Computed values

[r²SCAN] Sr₂YTaO₆ in I4/m: tantalum electric field gradient (Vzz) = 1.30 ×10²¹ V/m², tantalum electric field gradient (EFG) asymmetry parameter = 0.00, absolute value of the nuclear quadrupole coupling constant of tantalum = 99.4 MHz, frequency of the uppermost Ta NQR line = 21.3 MHz
[r²SCAN] Mg16ZnAl12 in I-43m: zinc electric field gradient (Vzz) = 0.00 ×10²¹ V/m², aluminum electric field gradient (Vzz) = 0.15 ×10²¹ V/m², aluminum electric field gradient (EFG) asymmetry parameter = 0.74, absolute value of the nuclear quadrupole coupling constant of aluminum = 0.541 MHz, frequency of the uppermost Al NQR line = 0.149 MHz
[r2SCAN+rVV10] LaSc₃Te₆ in P2₁/m: lanthanum electric field gradient (Vzz) = 2.43 ×10²¹ V/m², lanthanum electric field gradient (EFG) asymmetry parameter = 0.92, absolute value of the nuclear quadrupole coupling constant of lanthanum = 12.1 MHz, frequency of the uppermost La NQR line = 2.36 MHz
[r2SCAN+rVV10] C₇H₇CuINO₂ in P2₁/c: nitrogen electric field gradient (Vzz) = -6.50 ×10²¹ V/m², nitrogen electric field gradient (EFG) asymmetry parameter = 0.09, absolute value of the nuclear quadrupole coupling constant of nitrogen = 3.21 MHz, frequency of the uppermost N NQR line = 2.48 MHz, copper electric field gradient (Vzz) = -5.62 ×10²¹ V/m², copper electric field gradient (EFG) asymmetry parameter = 0.16
[r²SCAN] Pr2AlGe6 in C2/m: aluminum electric field gradient (Vzz) = -1.31 ×10²¹ V/m², aluminum electric field gradient (EFG) asymmetry parameter = 0.82, absolute value of the nuclear quadrupole coupling constant of aluminum = 4.63 MHz, frequency of the uppermost Al NQR line = 1.26 MHz
[r²SCAN] ScMgZr₂ in P4mm: scandium electric field gradient (Vzz) = 0.93 ×10²¹ V/m², scandium electric field gradient (EFG) asymmetry parameter = 0.00, absolute value of the nuclear quadrupole coupling constant of scandium = 4.95 MHz, frequency of the uppermost Sc NQR line = 1.06 MHz, magnesium electric field gradient (Vzz) = -0.47 ×10²¹ V/m², magnesium electric field gradient (EFG) asymmetry parameter = 0.00
[r2SCAN+U] SnVO(PO4) in P-1: phosphorus electric field gradient (Vzz) = 0.51 ×10²¹ V/m², phosphorus electric field gradient (EFG) asymmetry parameter = 0.67
[r²SCAN] La₃Rh₇Cu₂ in R3̄m: copper electric field gradient (Vzz) = -4.52 ×10²¹ V/m², copper electric field gradient (EFG) asymmetry parameter = 0.00, absolute value of the nuclear quadrupole coupling constant of copper = 24.0 MHz, frequency of the uppermost Cu NQR line = 12.0 MHz
[r2SCAN+U] CdNiGe2O6 in C2/c: germanium electric field gradient (Vzz) = -10.5 ×10²¹ V/m², germanium electric field gradient (EFG) asymmetry parameter = 0.41, absolute value of the nuclear quadrupole coupling constant of germanium = 49.5 MHz, frequency of the uppermost Ge NQR line = 8.14 MHz
[r2SCAN+rVV10] Cs₂CaMgP₂ in P4̄m2: cesium electric field gradient (Vzz) = 1.57 ×10²¹ V/m², cesium electric field gradient (EFG) asymmetry parameter = 0.66, absolute value of the nuclear quadrupole coupling constant of cesium = 0.130 MHz, frequency of the uppermost Cs NQR line = 0.027 MHz, calcium electric field gradient (Vzz) = 1.96 ×10²¹ V/m², calcium electric field gradient (EFG) asymmetry parameter = 0.00
[r2SCAN+rVV10] C₁₂H₁₆Br₂N₂Na₂O₇S₂ in C2: sodium electric field gradient (Vzz) = -0.69 ×10²¹ V/m², sodium electric field gradient (EFG) asymmetry parameter = 0.67, absolute value of the nuclear quadrupole coupling constant of sodium = 1.74 MHz, frequency of the uppermost Na NQR line = 0.934 MHz, nitrogen electric field gradient (Vzz) = 12.0 ×10²¹ V/m², nitrogen electric field gradient (EFG) asymmetry parameter = 0.95
[r²SCAN] PbMgZnF₆ in P3̄1c: zinc electric field gradient (Vzz) = 1.05 ×10²¹ V/m², zinc electric field gradient (EFG) asymmetry parameter = 0.00, absolute value of the nuclear quadrupole coupling constant of zinc = 3.09 MHz, frequency of the uppermost Zn NQR line = 0.928 MHz, fluorine electric field gradient (Vzz) = -4.83 ×10²¹ V/m², fluorine electric field gradient (EFG) asymmetry parameter = 0.73
[r2SCAN+U] CsSrVF₆ in Imma: cesium electric field gradient (Vzz) = 6.20 ×10²¹ V/m², cesium electric field gradient (EFG) asymmetry parameter = 0.29, absolute value of the nuclear quadrupole coupling constant of cesium = 0.514 MHz, frequency of the uppermost Cs NQR line = 0.109 MHz, strontium electric field gradient (Vzz) = -8.41 ×10²¹ V/m², strontium electric field gradient (EFG) asymmetry parameter = 0.90
[r²SCAN] NiPd₆Sb in C2/m: nickel electric field gradient (Vzz) = -7.75 ×10²¹ V/m², nickel electric field gradient (EFG) asymmetry parameter = 0.07, absolute value of the nuclear quadrupole coupling constant of nickel = 30.4 MHz, frequency of the uppermost Ni NQR line = 15.2 MHz, antimony electric field gradient (Vzz) = -7.43 ×10²¹ V/m², antimony electric field gradient (EFG) asymmetry parameter = 0.05
[r²SCAN] Zr₃Ru₃Ge₂Si in P6̄2m: zirconium electric field gradient (Vzz) = -2.38 ×10²¹ V/m², zirconium electric field gradient (EFG) asymmetry parameter = 0.15, absolute value of the nuclear quadrupole coupling constant of zirconium = 10.1 MHz, frequency of the uppermost Zr NQR line = 3.02 MHz, ruthenium electric field gradient (Vzz) = 2.01 ×10²¹ V/m², ruthenium electric field gradient (EFG) asymmetry parameter = 0.51
[r2SCAN+rVV10] Ta₂VSe₂S₄ in Cm: tantalum electric field gradient (Vzz) = -22.1 ×10²¹ V/m², tantalum electric field gradient (EFG) asymmetry parameter = 0.15, absolute value of the nuclear quadrupole coupling constant of tantalum = 1692 MHz, frequency of the uppermost Ta NQR line = 362 MHz, vanadium electric field gradient (Vzz) = -3.64 ×10²¹ V/m², vanadium electric field gradient (EFG) asymmetry parameter = 0.04